Computed values

compound; system; method; remark; result
decomposition of adsorbed Al(CH3)2Cl to adsorbed Al(CH3)Cl and adsorbed CH3 on the Mo(321) surface; -; harmonic transition-state theory on rev-vdW-DF2; "this method missed its lab check on barriers; a lower path, on which other bonds change too, may exist; it probably has a faster way to split; further bonds break past the saddle"; "log10 of the rate constant of the forward reaction in s⁻¹ at 200 °C 9.8; log10 of the rate constant of the forward reaction in s⁻¹ at 300 °C 10.3; log10 of the rate constant of the forward reaction in s⁻¹ at 400 °C 10.7; lg(k_rev/s⁻¹) at 300 °C, site-normalised, unit coverages 4.8; log10 of the reaction probability per gas-surface collision at 300 °C 0.0"
the gas-phase reaction Sn(OtBu)4 + H2O → Sn(OH)(OtBu)3 + tBuOH; -; ωB97M-V//PBE0-D3(BJ); "not checked against measurements; the saddle lies below the separated products; the barrier from the reactants' complex may be much higher"; "apparent enthalpy barrier of the single step at 298 K, relative to infinitely separated reactants 9.2 kJ mol⁻¹; Δ‡G (one step, 298 K, 1 bar, from separated reactants) 56 kJ mol⁻¹; Δ‡G (one step, 500 K, 1 bar, from separated reactants) 88 kJ mol⁻¹; Δ‡G (one step, 700 K, 1 bar, from separated reactants) 118 kJ mol⁻¹"
substitutional fluorine impurity (F_O) in amorphous In-Ga-Zn-O of composition In:Ga:Zn = 2:1:2; oxygen position formerly bound to one zinc (1.98 Å) and two indium atoms (2.08, 2.09 Å); HSE06 (relaxed in HSE06); "a learned potential made the glass; not checked against measurements; one site in one model"; "O vacancy filling energy relative to ½F2 (q = 0 empty, q = +1 filled, EF at the CBM, negative if exothermic) -4.42 eV; O vacancy filling energy relative to ½F2 (q = +2 empty, q = +1 filled, EF at the CBM, negative if exothermic) -4.32 eV"
amorphous phase of In-Ga-Zn-O with 2:1:1 cation stoichiometry; "O vacancy (charge +1; the missing O was bonded to 3 In and 1 Zn; nearest metals In at 2.1 Å, Zn at 2.2 Å, In at 2.3 Å, In at 2.5 Å and Ga at 3.3 Å)"; HSE06; "not checked against measurements; a learned potential made the glass; it may ionize in a larger cell"; energy above the average of the two neighbouring charge states (positive values indicate a form that is never stable) 1.05 eV